Calculated properties

The recoil ejection of H from the surface of Ru(0001), with a full layer of H in fcc hollows (T = 0 K, cell area A = 1.01 nm², outward recoil ⊥ surface, outermost H bound to 3 substrate Ru atoms) was studied in DFT (r2SCAN), where its mean length of its H-Ru bonds to the surface (before the kick) equals 1.87 Å, its Bader effective charge of the struck hydrogen atom before momentum transfer equals -0.21 e and its average QTAIM charge of the Ru atoms directly bonded to it before the impulse equals 0.18 e.